Crystal, Space group, Case, Method, Remark, Result
Sb2Se3, -, "sheet, two layers, turned 180°, Se over Se", optB88-vdW, -, electron affinity 5.13 eV
CsRbO2, Pmmn, 3 + 3 superlattice, PBEsol, -, formation energy -1.11 eV per atom
trigonal ordered Ba₀.₅Sr₀.₅Cd₂As₂, "P-3m1, No. 164", periodic 1/1 multilayer, r²SCAN, -, formation energy -0.79 eV per atom
CdBr₂, -, "two-dimensional (2D) nanosheet, parallel bilayer, Br-on-Br stacking", LDA, -, electron affinity 4.20 eV
VSSe, -, two-dimensional (2D) nanosheet, LDA, doubtful, work function 5.69 eV
tetragonal SbTe₄, "P4/mcc, No. 124", -, PBE, -, formation energy 0.06 eV per atom
tetragonal ordered Sr₀.₅Ca₀.₅H₂, "P4/mmm, No. 123", periodic 1/1 multilayer, PET-OMat-S+D3(BJ) (machine-learned potential), -, volume 14.6 Å³ per atom
monoclinic HfSSe, "C2/m, No. 12", -, HSE06, -, computed band gap 1.28 eV
hexagonal CoIr, "P-6m2, No. 187", periodic 3/3 multilayer, PBEsol, -, density 16.63 g/cm³; mean distance to the nearest neighbour 2.509 Å; lattice constant a 2.648 Å; lattice constant c 12.39 Å; mean distance from Co to its 12 nearest neighbours 2.561 Å; mean distance from Ir to its 12 nearest neighbours 2.658 Å
rhombohedral ordered In₀.₅Al₀.₅Sb, "R3m, No. 160", -, PET-OMAD-S (machine-learned potential), -, formation energy -0.08 eV per atom
InGaS2, -, sheet, PBE+D3(BJ), doubtful, electron affinity 4.28 eV
PbBr₂, -, "two-dimensional (2D) nanosheet, parallel bilayer, Br-on-Br stacking", PBEsol, -, computed smallest direct gap 2.825 eV
trigonal ZnMnSeS, "P3m1, No. 156", periodic 2/2 multilayer, PBE, -, density 4.176 g/cm³; mean distance to the nearest neighbour 2.429 Å; lattice constant a 4.011 Å; lattice constant c 13.20 Å; mean distance from S to its 4 nearest neighbours 2.414 Å; mean distance from Se to its 4 nearest neighbours 2.516 Å
orthorhombic PtPdSi₂, "Pmc2₁, No. 26", -, PBE, -, formation energy -0.59 eV per atom
hexagonal SnSb, "P6/mmm, No. 191", periodic 4/4 multilayer, TPSS, -, density of states within about 0.4 eV of the Fermi level 0.538 states/eV per atom
orthorhombic ordered Hf₀.₅Ti₀.₅VSi₄, "Amm2, No. 38", -, PBEsol, -, formation energy -0.50 eV per atom